- Lu6O12Te [R-3], on the lattice of Bi6TeO12: DFT-r2SCAN bulk modulus B_0 62 GPa
- O8TiZr3 [I-42m], +1.6% biaxial strain in the (001) plane, other dimensions held: DFT-HSE06 (remark: doubtful) m_h* (harmonic average over directions) 1.717 m_0
- AlCoCu [I4mm], +1.5% uniaxial strain along [100], other dimensions held: DFT-PBEsol average DOS within approximately ±0.2 eV of the Fermi level 0.515 states/eV per atom, average Fermi velocity 3.658 10⁵ m/s
- BaBi2HfO6 [R3]: DFT-r2SCAN CBM effective mass 0.88 m_0
- BiFNiPb [P4/nmm], +0.75% uniaxial strain along [001]: DFT-PBEsol cell length a 3.887 Å, c lattice constant 10.57 Å, calculated density 10.27 g cm⁻³, mean distance to the closest neighbouring atom 2.556 Å, minimum first-shell distance around Pb 2.518 Å, longest Pb–neighbour distance in the first coordination sphere 2.518 Å
- Br2Cl2CrK2 [I4/mmm]: TASK magnetic moment per atom 0.6 μB/atom
- CrMn3Si4Y2 [P-4m2]: DFT-PBEsol magnetic moment per atom 0.6 μB/atom
- Co4IrNiAl6 [P4mm]: SevenNet-l3i5 (machine-learned potential) mean atomic volume 12 A^3/atom
- InN, +3.38% shear strain between [1-100] and [11-20]: DFT-r2SCAN E(ε) − E(0) 3.139 meV/atom, τ 1.900 GPa
- Mo2Se8TaV [P3m1], -1.5% uniaxial strain along [11-20]: rev-vdW-DF2 magnetic moment per atom 0.1 μB/atom
- CoMg4 [Ibam]: DFT-PBEsol (remark: doubtful) magnetic moment per atom 0.2 μB/atom
- Co8GaNiTa2 [P3m1]: PBEsol+DMFT largest paramagnetic-state d-shell local moment at long times 0.655 Bohr magnetons, max. d-shell μ_inst 1.551 Bohr magnetons, QP mass enhancement 1.620
- B2CoNi [Pmc21]: HSEsol computed band-gap energy 0.0 eV
- Al4Hf5 [P63/mcm]: r2SCAN+SOC computed band-gap energy 0.0 eV
- CoGa3Ti4 [P4/mmm]: DFT-PBEsol average DOS within approximately ±0.2 eV of the Fermi level 0.850 states/eV per atom, Hill-averaged shear modulus G_H 63.22 GPa, polycrystalline Young's modulus (Hill) 164.8 GPa, stiffness matrix element C11 226.1 GPa, stiffness matrix element C12 84.43 GPa, stiffness matrix element C13 108.3 GPa
- SrPd2SnP [I4mm], -1.2% biaxial strain in the (001) plane: MS2 average DOS within approximately ±0.2 eV of the Fermi level 0.462 states/eV per atom
- C3H5N9 [P-1], +1% biaxial strain in the (001) plane: DFT-r2SCAN m_h* (harmonic average over directions) 5.612 m_0
- Hg4MgS8Zn3 [P3m1]: DFT-PBEsol ΔH_f -0.5 eV atom⁻¹
- C6H6IP [P21/m], -0.8% uniaxial strain along [010]: optB88-vdW mean atomic volume 13 A^3/atom
- Cd2SeSn2Te3 [Cmmm]: PET-OMAD-S (machine-learned potential) mean atomic volume 28 A^3/atom
- As6BiRb3Se12 [P-3]: DFT-PBEsol m_h* (harmonic average over directions) 1.190 m_0
- AuInSb4Sn4 [P2], -1.5% uniaxial strain along [001]: DFT-HSE06 (remark: doubtful) average DOS within approximately ±0.2 eV of the Fermi level 0.422 states/eV per atom
- SrMg6Zn4 [P-6m2]: HISS computed band-gap energy 0.0 eV
- Bi3LiO8 [C2/m]: SCAN (remark: doubtful: it includes the strain energy of another functional's geometry) ΔH_f -0.8 eV atom⁻¹